At the PET-OMAD-S (machine-learned potential) level, a neutral vacancy on the Sb sublattice (VSb) (next to 5 Ag, 2 In and 2 Sn) in SnIn3Ag10Sb2 [Pm] (32-atom supercell, referenced to the pure elements) shows a formation energy E_f of 0.7 eV.
At the DFT (PBEsol) level, a neutral vacancy on the Ag sublattice (VAg) (next to 4 Ag, 2 Mo and 6 W) in AgIrMoW [Pmm2] (32-atom supercell, referenced to the pure elements) shows a formation energy E_f of 1.8 eV.
According to PET-OMAD-S (machine-learned potential), a neutral Al vacancy (14-fold site) in RhPt4Al5 [P4/m] (30-atom cell, from the pure elements) (remark: doubtful: it relaxed to a cell whose proportions differ from the given one's by over 8%) has a formation energy E_f of 1.3 eV.
At the GAM level, a neutral vacancy on the B sublattice (VB) in Ti3B2 [P4/mbm] (30-atom cell, B-rich growth conditions) shows a formation energy E_f of 3.2 eV.
At the SevenNet-l3i5 (machine-learned potential) level, a neutral Sc-on-Al antisite (ScAl) in AlGaSc2N4 [Pm] (32-atom supercell, referenced to the pure elements) shows a formation energy E_f of -0.3 eV.
According to r2SCAN meta-GGA, a neutral vacancy on the Ca sublattice (VCa) (14-fold site) in SnAu4Ca3 [R-3m] (32-atom supercell, referenced to the pure elements) has a formation energy E_f of 2.1 eV.
At the MACE-MPA-0+D3(BJ) (machine-learned potential) level, a neutral vacancy on the O sublattice (VO) (site 2 of 8) in SnIn2Mg3O8 [Cm] (28-atom supercell, referenced to the pure elements) shows a formation energy E_f of 4.6 eV.
According to TM, a neutral Ga-on-Pd antisite in CaRuPd2Ga4 [R-3m] (32-atom cell, from the pure elements) (remark: doubtful: it includes the strain energy of another functional's geometry) has a formation energy E_f of 0.9 eV.
At the r2SCAN meta-GGA level, a neutral vacancy on the Mo sublattice (VMo) (site 2 of 5) in AlMo14W [P4/mmm] (32-atom supercell, referenced to the pure elements) shows a formation energy E_f of 3.6 eV.
According to r2SCAN meta-GGA, a neutral interstitial H atom (H_{i}) in tetragonal GeP [I4mm] (32-atom cell, P-rich growth conditions) has a formation energy E_f of 1.0 eV.
According to HSE06 hybrid DFT, a neutral vacancy on the Rh sublattice (VRh) (site 1 of 2) in Rh2SrP2 [P3_221] (30-atom supercell, referenced to the pure elements) (remark: doubtful: it includes the strain energy of another functional's geometry) has a formation energy E_f of 3.6 eV.
According to PET-OMat-S (machine-learned potential), a neutral Se-on-Pb antisite (SePb) in ordered PbSe0.5Te0.5 [I4_1/amd] (32-atom supercell, referenced to the pure elements) has a formation energy E_f of 1.9 eV.